{"formula": "cluster of 4 Co atoms on TiN(111) where the next N layer is replaced in full by NH", "case": "lowest-energy isomer identified, without surface reaction", "xc": "RPBE", "remark": "the same calculation in r2SCAN+rVV10 missed its lab check; an idealized termination", "per-atom dissociation energy of the supported cluster into isolated adatoms [eV]": 0.44, "ΔE for detaching one adatom to infinite separation on the surface [eV]": -0.27, "excess energy per atom relative to the bulk metal [eV]": 1.52, "Eb = (E_slab + n E_atom − E_cluster/slab)/n [eV]": 2.83}
{"formula": "wurtzite GaN with In on 16.7% of the cation sites", "case": "(0001) film at -1% biaxial strain, one quasi-random Ga40In8N48 cell", "xc": "r²SCAN+rVV10", "remark": "not checked against measurements", "lattice parameter a [Å]": 3.204, "cell parameter c [Å]": 5.289}
{"formula": "shorted metal-ferroelectric-metal structure of Pca2_1 Hf₀.₅Zr₀.₅O₂(001) with Mo(110) as top and bottom electrodes", "case": "8 cation planes thick, ordered alloy, bcc Mo strained to fit the film, abrupt single-domain model, polarization counted from cubic fluorite, with 1 O added for each outermost cation at its top interface, polarized toward the top interface", "xc": "PBEsol with a finer k-mesh on r²SCAN+rVV10 geometries", "remark": "the same calculation in HSE06 missed its lab check", "φBn at the interface where P points from the electrode into the film [eV]": 1.35, "electron barrier Φe at the interface with positive bound polarization charge [eV]": 1.34, "φBp at the interface where P points from the electrode into the film [eV]": 2.69, "Φp (P pointing toward the interface) [eV]": 2.70}
{"formula": "α-quartz SiO₂(0001) with 9.7 F per nm² and adsorbed H₂O", "case": "non-dissociative adsorption, θ = 0.70 nm⁻²", "xc": "r²SCAN+rVV10", "distortion energy of the surface on adsorption [eV]": 0.09, "adsorbate deformation energy [eV]": 0.01, "ΔE_int of the deformed adsorbate and slab [eV]": -0.46, "ΔEc,nl on adsorption (nonlocal dispersion term) [eV]": -0.09, "ZPE change on adsorption [eV]": 0.07, "harmonic wavenumber of the highest-frequency adsorbate mode [1/cm]": 3893}
{"formula": "S substituting for Ru at the Σ5 (310)[001] symmetric tilt grain boundary in CsCl-type RuAl", "case": "1.18 solute atoms per nm²", "xc": "r²SCAN + Landauer transport", "remark": "this method missed its lab check on pure metals' clean boundaries; may not be converged", "additional specific resistance due to the solute [fΩ m²]": -0.25, "area-specific resistance [fΩ m²]": 2.14, "R̄ [%]": 73.7, "Landauer–Büttiker conductance per unit area [×10¹⁵ S/m²]": 0.3443}
{"formula": "bare α-Al2O3(0001)", "case": "etch step (*F)2(*O)3AlF → the surface without it + AlF3(g) (AlF3 leaving; once the site has reacted with 3 HF), 1.37 nm² cell", "xc": "RPBE//r²SCAN+rVV10", "remark": "not checked against measurements; other bonds change too", "reaction energy to the separated products [eV]": 4.67, "product desorption energy [eV]": 3.56}
{"formula": "amorphous InGaZnO₄ quenched at 3 K/ps", "case": "Ga atom (bonded to 4 O; 3.87 Å from the defect) (the lower in coupling of 2 such) at an O vacancy holding one H (charge +1; as H on metal; the missing O was bonded to 2 In and 1 Zn; nearest metals Zn at 1.8 Å, In at 2.1 Å, In at 2.1 Å, Ga at 3.3 Å and Zn at 3.5 Å)", "xc": "HSE06 on r²SCAN geometries", "remark": "such values missed their lab check; a learned potential made the glass", "⁷¹Ga C_Q [MHz]": -28.6}
{"formula": "Cl substituting for Ru at the coincidence interface of RuAl(110) with Ta-terminated WC-type TaN(0001)", "case": "one solute atom per 1.51 nm², with TaN strained 1.6% and -0.5% to fit a 6:10 surface-cell match at 24.7° rotation", "xc": "r²SCAN", "remark": "not checked against measurements; an idealized interface, with no sites tried inside the TaN; the host has moments that may be an artifact; the conductor would break within itself first", "segregation energy at the TaN fracture surface relative to substitutional solute in bulk RuAl (negative if favourable) [eV]": -5.91}
{"formula": "Ru(0001)/Cl/Ru(0001) sandwich (hcp Ru, 12.3 Cl atoms per nm²)", "case": "stacking from bottom to top, close-packed rows parallel", "xc": "r²SCAN", "remark": "an idealized interface", "Bader charge of interlayer Cl, averaged over atoms [e]": -0.48, "nearest-neighbor Cl-Ru distance (shortest) [Å]": 2.40}
{"formula": "aqueous conversion of [Hg(C2H5NO2)(OH)(H2O)]⁺ (seesaw, singlet, ligand bound by 1 amine N and 1 carboxyl O, protonated at carboxyl O) to [Hg(C2H5NO2)(OH)]⁺ (linear, singlet, ligand bound by 1 carboxyl O, protonated at amine N)", "case": "balanced by liquid water; ligand, in any protonation state: glycinate", "xc": "ωB97M-V/SMD//B3LYP-D4 with 12 explicit outer waters and a learned potential's vibrations", "remark": "not checked against measurements; unsure by about 10 kJ/mol", "standard ΔG at 25 °C [kJ/mol]": 21.0}
{"formula": "gas-phase ion-pair formation e⁻ + nPrSH → CH3CH2CHSH⁺ + H⁻ + e⁻", "case": "parent molecule: 1-propanethiol", "xc": "r²SCAN-D4//ωB97X-D3(BJ)", "remark": "not checked against measurements", "thermochemical threshold at 0 K [eV]": 9.87}
{"formula": "pyridine adsorbed on bare Cu(100)", "case": "coverage 0.99 per nm², intact", "xc": "vdW-DF2", "remark": "the same calculation in r2SCAN+rVV10 missed its lab check", "adsorption energy, negative when adsorption is favourable [eV]": -0.71}
{"formula": "amorphous In-Ga-Zn oxide (In:Ga:Zn = 5:1:3)", "case": "O atom (bonded to 2 In and 2 Zn; 3.88 Å from the defect) at interstitial H (charge +1; as a hydroxyl; nearest metals Zn at 2.4 Å, In at 2.7 Å, Ga at 2.8 Å, In at 2.8 Å and Zn at 3.0 Å)", "xc": "r²SCAN", "remark": "such values missed their lab check; a learned potential made the glass", "C_Q(¹⁷O) [MHz]": 2.15, "η (EFG)": 0.89}
{"formula": "ScF₃(100) surface at its five-coordinated site", "case": "ligand transfer F* + SiCl2(CH3)2 → Cl* + SiFCl(CH3)2, which hands Cl to a top Sc atom (originally bonded to 5 F), A = 1.62 nm² per surface cell", "xc": "ωB97M-V//r²SCAN+rVV10", "remark": "r2SCAN+rVV10 missed its lab check on barriers", "activation barrier relative to the adsorbed state [eV]": 0.57, "energy of the TS referenced to the separated reactants [eV]": -0.41, "reverse activation energy from the adsorbed products [eV]": 0.72, "overall barrier including desorption (largest rise from any state to a later one) [eV]": 0.67}
{"formula": "AlMe3 adsorbed on bare WC(0001), ending in W", "case": "non-dissociative adsorption, θ = 1.14 nm⁻²", "xc": "r²SCAN+rVV10", "remark": "at best metastable, as a reacted form is lower in r2SCAN+rVV10", "distortion energy of the surface on adsorption [eV]": 0.21, "adsorbate deformation energy [eV]": 0.60, "ΔE_int of the deformed adsorbate and slab [eV]": -3.17, "ΔEc,nl on adsorption (nonlocal dispersion term) [eV]": -0.60}
{"formula": "aqueous cleavage of the Ge-H bond of GeH(GeH3)2-H (a cluster model of germanium) by water (helped by F⁻)", "case": "3 additional explicit water molecules, 1 M etchant, direct pathway without adduct formation", "xc": "LC-ωPBE-D3(BJ)/SMD//B3LYP-D4", "remark": "this method missed its lab check; ωB97M-V's barriers for Ge and SiGe are far above those from measured etch rates", "Gibbs free energy barrier at 25 °C (largest rise from the reactants or any preceding minimum) [kJ/mol]": 162.5, "log₁₀(k_TST/s⁻¹) per bond (25 °C, [etchant] = 1 M)": -15.7}
{"formula": "hexagonal MoC", "sg": "No. 187", "case": "molybdenum vacancy (v_Mo) diffusion, native-atom diffusion, not impurity diffusion", "xc": "PBEsol on r²SCAN geometries", "remark": "not checked against measurements; activation energies built on it missed their lab check", "migration energy for three-dimensional diffusion [eV]": 3.25}
{"formula": "a shorted capacitor of wurtzite ZnO (0001) between Ir(111) electrodes", "case": "8 cation planes thick, fcc Ir strained to fit the film, abrupt single-domain model, at the interface that the polarization points away from", "xc": "r²SCAN+rVV10", "remark": "not checked against measurements", "film–electrode spacing, measured from the outermost cations to the first electrode plane [Å]": 2.73, "buckling of the first electrode layer [Å]": 0.13, "net Bader charge on the half of the electrode adjacent to the interface [e/nm²]": 2.37, "average Bader charge of the film's outermost O atoms [e]": -1.15, "maximum height of the film's O atoms above its outermost cation plane [Å]": 0.63}
{"formula": "wurtzite AlN", "sg": "No. 186", "case": "Cᵢ, charge +3, spin 1/2, about C3v symmetry, nucleus: Al with 4 N at 1.86 to 2.01 Å, 2.45 Å from the atom with the most spin, mean of 3 alike", "xc": "DD-PBE0 on HSE06 geometries", "remark": "this charge is never the stable one; a lower, rearranged state exists; the isotropic part lacks core polarization", "isotropic component of the aluminum-27 hyperfine interaction [MHz]": 21.7, "axial part b of the aluminum-27 hyperfine interaction (A∥ = A_iso + 2b) [MHz]": -0.71}
{"formula": "H-terminated Si(100)-(2×1) (one H per dimer atom)", "case": "etch step (*Si)2(*SiH)SiCl + HF(g) → (*Si)2SiClF + *SiH2 (HF breaking the Si-Si dimer bond), 1.18 nm² slab model", "xc": "HSE06-D3(BJ)//r²SCAN+rVV10", "remark": "r2SCAN+rVV10 missed its lab check on barriers", "activation barrier relative to the adsorbed reactants [eV]": 1.78, "ΔE‡ measured from the separated reactants [eV]": 1.48, "energy barrier for the reverse reaction [eV]": 2.60}
{"formula": "bare Mo(110)", "case": "MoCl5 adsorbed on a full inhibitor layer of 2,2,6,6-tetramethyl-3,5-heptanedione (enol) (bound by Hthd → C11H19O2* + ½ H2; 1.3 per nm²), 1.54 nm² cell", "xc": "transition-state theory on r²SCAN+rVV10", "remark": "not checked against measurements; with estimated vibrations", "Ea(molecular desorption, 400 °C) in the Arrhenius rate law [eV]": 6.10, "log10(A_des / s⁻¹) for molecular desorption at 400 °C": 18.1, "log10(k_des/s⁻¹) for molecular desorption at 250 °C": -40.7, "log10(k_des/s⁻¹) for molecular desorption at 400 °C": -27.6, "log10(k_des/s⁻¹) for molecular desorption at 550 °C": -19.3}
{"formula": "tetragonal P42/nmc ZrO₂ co-doped with La on 3.12% of cation sites and Cl on 1.56% of anion sites", "case": "fully relaxed, single Zr₃₁LaO₆₃Cl SQS", "xc": "r²SCAN+rVV10", "remark": "not checked against measurements; the tetragonal cell is distorted, and is tetragonal only on average", "smallest pseudocubic lattice constant [Å]": 5.125, "second-longest pseudocubic lattice parameter [Å]": 5.132, "longest pseudocubic lattice parameter [Å]": 5.273}
{"formula": "extra Na atom in hydrogenated amorphous silicon carbide (SiC:H) with 42% H", "case": "in charge state +1, EF = (E_VBM + E_CBM)/2, averaged over the most favourable site per cell", "xc": "PBEsol on r²SCAN geometries", "remark": "not checked against measurements; the glass is a bond-switching model", "solution energy with bulk sodium as the reference state [eV]": 0.08, "dissolution energy with respect to a free Na atom [eV]": -1.07}
{"formula": "an isolated pair of neutral S and Zn atoms", "case": "lowest electronic state found, relative to the separate atoms", "xc": "scalar-relativistic Hartree-Fock", "remark": "not checked against measurements", "pair potential V(r) at r = 0.2 Å [eV]": 9096.6, "pair potential V(r) at r = 0.25 Å [eV]": 5681.4, "pair potential V(r) at r = 0.3 Å [eV]": 3687.7, "pair potential V(r) at r = 0.35 Å [eV]": 2472.8, "pair potential V(r) at r = 0.4 Å [eV]": 1725.7, "pair potential V(r) at r = 0.45 Å [eV]": 1251.4}